Formula  Case  Functional  Remark  Binding energy (positive if bound) relative to interstitial F 5.1 Å into the GaN (Fermi level at the VBM of GaN) [eV]  Binding energy (positive if bound) relative to interstitial F 5.1 Å into the GaN (Fermi level at mid-gap of GaN) [eV]  Binding energy (positive if bound) relative to interstitial F 5.1 Å into the GaN (Fermi level at the CBM of GaN) [eV]
Ga dangling bond (backed by three N) with added F near the interface of Al2SiO5 on GaN(0001)  0.8 Å into the GaN from interface 1, the Ga face, (0001), of GaN against Al2SiO5  hybrid DFT (HSE06)  one site in one model; the site was built around H, so may be tight; a lower structure may be missing; the passivant also bonds to other atoms; not checked against measurements  0.38  3.65  3.36